Calculated properties

Task: estimate the revPBE result for Fe4BiP (P4mm).
Answer: density of states within about 0.4 eV of the Fermi level 0.912 states/eV per atom and largest spin moment on one atom 2.704 μB

Q: What does GGA-PBE give for Mo$_{2}$WTaSe$_{8}$ (Cm) (remark: doubtful)?
A: The density of states within about 0.4 eV of the Fermi level is 0.268 states/eV per atom.

Task: estimate the GGA-PBE result for Zn$_{2}$CoO$_{3}$ (Cmc2$_{1}$) (spin polarization neglected).
Answer: density of states within about 0.4 eV of the Fermi level 0.498 states/eV per atom and energy relative to the ferromagnetic start 697.0 meV per Co atom

Q: What does GGA-PBEsol give for WTiO4 (P21/c)?
A: The density of states within about 0.4 eV of the Fermi level is 0.527 states/eV per atom.

Task: estimate the PBE+D3(BJ) result for ReWS$_{2}$Se$_{2}$ (Pm) (+4.5% biaxial (001) strain at constant perpendicular cell length) (remark: doubtful: the average over energy may be far from the value at the Fermi level itself, and can even change the other way).
Answer: density of states within about 0.4 eV of the Fermi level 0.426 states/eV per atom

Q: What does PBE+D3(BJ) give for C$_{5}$Si$_{7}$ (P3m1) (at 3 GPa)?
A: The density of states within about 0.4 eV of the Fermi level is 0.181 states/eV per atom.

Task: estimate the r²SCAN result for HfZrTiN3 (P-3m1) (P-3m1 order with 33% unlike pairs).
Answer: density of states within about 0.4 eV of the Fermi level 0.325 states/eV per atom

Q: What does GGA-PBEsol give for Ti$_{4}$ZrHfN$_{6}$ (C2) (applied [001]–[010] shear of +3.38%)?
A: The density of states within about 0.4 eV of the Fermi level is 0.405 states/eV per atom, the energy relative to the unstrained cell is 6.238 meV/atom and the shear stress is 6.004 GPa.

Task: estimate the r²SCAN result for BiSn$_{5}$Cu$_{3}$Au$_{3}$ (P3m1) (ε$_{biax}$ = +1.6% in the (0001) plane).
Answer: density of states within about 0.4 eV of the Fermi level 0.356 states/eV per atom, energy relative to the unstrained cell 4.737 meV/atom and mean in-plane stress, positive in tension 2.370 GPa

Task: estimate the RPBE result for Ti$_{2}$WNbO$_{8}$ (Pm) (ε$_{biax}$ = -0.5% in the (001) plane).
Answer: density of states within about 0.4 eV of the Fermi level 0.418 states/eV per atom

Q: What does r²SCAN give for SiC (Pmm2)?
A: The density of states within about 0.4 eV of the Fermi level is 0.118 states/eV per atom.

Task: estimate the rSCAN result for ordered ZrSe$_{1.5}$Te$_{0.5}$ (P$\bar{3}$m1).
Answer: density of states within about 0.4 eV of the Fermi level 0.188 states/eV per atom

Q: What does GGA-PBE give for Cu4GeSiO8 (I-4)?
A: The density of states within about 0.4 eV of the Fermi level is 0.625 states/eV per atom, the spin polarisation near the Fermi level is -54.67 % and the largest spin moment on one atom is 0.596 μB.

Q: What does GGA-PBE give for Ni$_{9}$Pt$_{2}$Fe (Cmmm) (+4.5% biaxial (001) strain at constant perpendicular cell length)?
A: The density of states within about 0.4 eV of the Fermi level is 1.384 states/eV per atom, the spin polarisation near the Fermi level is -61.92 %, the largest spin moment on one atom is 3.002 μB, the energy relative to the unstrained cell is 56.31 meV/atom and the mean in-plane stress, positive in tension is 15.27 GPa.

Q: What does r²SCAN give for ordered WSe$_{0.25}$Te$_{1.75}$ (Pm)?
A: The density of states within about 0.4 eV of the Fermi level is 0.241 states/eV per atom.

Task: estimate the PBE+D3(BJ) result for Bi$_{3}$GaIn$_{2}$ (C222).
Answer: density of states within about 0.4 eV of the Fermi level 0.362 states/eV per atom